DFT (PBEsol) run on Cs2CdGeCl6 [Fm-3m] finished: hole mass (harmonic mean over directions) = 0.575 m_e, shear modulus (Hill average) = 15.45 GPa, Young's modulus (Hill average) = 40.14 GPa, elastic constant C11 = 62.56 GPa, elastic constant C12 = 18.63 GPa
DFT (PBEsol) run on LaY5Sc2O12 [No. 1] (remark: doubtful) finished: hole mass (harmonic mean over directions) = 2.182 m_e
r2SCAN meta-GGA run on Ca4Si2Se7S [No. 6] finished: hole mass (harmonic mean over directions) = 0.883 m_e, highest zone-centre vibration of the computed cell = 483.4 cm⁻¹, energy of mixing from Ca2SiS4 and Ca2SiSe4 in the Ama2 structure = -6.993 meV/atom
DFT (PBEsol) run on In4Br3Cl [No. 8] finished: hole mass (harmonic mean over directions) = 0.253 m_e, shear modulus (Hill average) = 9.13 GPa, Young's modulus (Hill average) = 23.93 GPa, highest zone-centre vibration of the computed cell = 127.6 cm⁻¹, energy of mixing from InCl and InBr in the Cmcm structure = 3.680 meV/atom, Poisson's ratio (Hill average) = 0.311
r2SCAN meta-GGA run on PbCd3SeTe3 [Pmm2] (remark: doubtful) finished: hole mass (harmonic mean over directions) = 0.922 m_e
r2SCAN meta-GGA run on NaLi2MoF6 [No. 148] (remark: doubtful) finished: hole mass (harmonic mean over directions) = 9.322 m_e
r2SCAN meta-GGA run on KCsO [No. 129] (remark: doubtful: two programs disagree under PBEsol) finished: hole mass (harmonic mean over directions) = 4.021 m_e
DFT-LDA run on SrBaNI [No. 164] (remark: doubtful) finished: hole mass (harmonic mean over directions) = 3.644 m_e
PBEsol+D3 run on Li2ZnSiS4 [No. 31] (remark: doubtful) finished: hole mass (harmonic mean over directions) = 1.295 m_e
MS1 run on In2H2I3Br [No. 42] finished: hole mass (harmonic mean over directions) = 0.455 m_e
LAK run on Rb5CuO2Te [P4/mmm] (remark: doubtful) finished: hole mass (harmonic mean over directions) = 2.943 m_e
HSE06 hybrid DFT run on AgHg2GaS4 [No. 121] finished: hole mass (harmonic mean over directions) = 0.399 m_e
DFT (PBEsol) run on ZnCd2C3N6 [No. 12] (remark: doubtful) finished: hole mass (harmonic mean over directions) = 0.822 m_e
WC run on Na3AgCl3Br [Pm-3m] (remark: doubtful) finished: hole mass (harmonic mean over directions) = 0.794 m_e
WC run on Y2InAlN4 [No. 156] (remark: doubtful) finished: hole mass (harmonic mean over directions) = 1.855 m_e
DFT (PBEsol) run on In2Al3P5 [No. 119] finished: hole mass (harmonic mean over directions) = 0.272 m_e, shear modulus (Hill average) = 39.35 GPa, Young's modulus (Hill average) = 101.2 GPa, elastic constant C11 = 140.4 GPa, elastic constant C12 = 36.24 GPa
vdW-DF3-opt1 run on HfSeH2 [No. 160] (remark: doubtful) finished: hole mass (harmonic mean over directions) = 0.566 m_e
PBEsol+D3 run on MgSnSeO6 [No. 149] (remark: doubtful) finished: hole mass (harmonic mean over directions) = 3.436 m_e
TM run on MgGa2SnN4 [No. 121] finished: hole mass (harmonic mean over directions) = 0.340 m_e
r2SCAN meta-GGA run on BaPbWO6 [No. 149] (remark: doubtful) finished: hole mass (harmonic mean over directions) = 4.928 m_e
DFT (PBEsol) run on CdInGaSiO6 [R3] (remark: doubtful) finished: hole mass (harmonic mean over directions) = 2.153 m_e
AM05 run on Sr2SiO4 [No. 139] finished: hole mass (harmonic mean over directions) = 1.163 m_e
DFT (PBEsol) run on NaAuS2 [No. 127] finished: hole mass (harmonic mean over directions) = 0.914 m_e, elastic constant C11 = 37.92 GPa, elastic constant C12 = 25.89 GPa, elastic constant C13 = 14.03 GPa, elastic constant C33 = 121.9 GPa
r2SCAN+D3(BJ) run on Hf4ZrS6Se4 [No. 156] finished: hole mass (harmonic mean over directions) = 0.342 m_e